MnFeCo₄Ni₂ (P3m1, no. 156), (0001) plane strained biaxially by -2% by PBEsol => DOS within ~0.2 eV of E_F 1.169 states/eV per atom, spin polarisation in the vicinity of the Fermi level -24.07 %, maximum spin magnetic moment on a single atom 2.074 Bohr magnetons, strain energy per atom 14.44 meV per atom, average in-plane stress (tensile positive) -11.60 GPa
W₂Ti (I4/mmm, no. 139) by rSCAN => DOS within ~0.2 eV of E_F 0.913 states/eV per atom, average Fermi velocity 4.371 10⁵ m/s
Ta2WMo3 (Amm2) by r2SCAN+rVV10 => DOS within ~0.2 eV of E_F 0.478 states/eV per atom
B1 cadmium monoxide, P = 4 GPa by PBE => DOS within ~0.2 eV of E_F 0.040 states/eV per atom
WIrO4 (Cmmm), -2.4% uniaxial strain along [010] by LDA => DOS within ~0.2 eV of E_F 0.284 states/eV per atom, strain energy per atom 9.102 meV per atom, longitudinal stress in uniaxial tension (+) or compression (−) -10.29 GPa
YTlGe (Cmcm) by SCAN => DOS within ~0.2 eV of E_F 0.508 states/eV per atom
HfTiNbN₃ (P3m1, no. 156) by LDA => DOS within ~0.2 eV of E_F 0.369 states/eV per atom
MoRu₃ (P6₃/mmc, no. 194) by PBE => DOS within ~0.2 eV of E_F 0.966 states/eV per atom